Simulation summary

When RhCl(PF3)2 adsorbed on Rh(100) is calculated with rev-vdW-DF2 (remark: a bond is so stretched that an adsorbate may be little more than its pieces; some starts fell apart, so it may be short-lived), the shortest bond from adsorbate Rh to surface Rh is 2.50 Å, the shortest Cl-Rh distance (adsorbate Cl, surface Rh) is 2.38 Å, the shortest P-Rh distance (adsorbate P, surface Rh) is 2.16 Å, the r(Rh–Cl) within the adsorbate is 2.66 Å, the r(Rh–P) within the adsorbate is 2.15 Å and the longest F-P bond length in the adsorbate is 1.59 Å.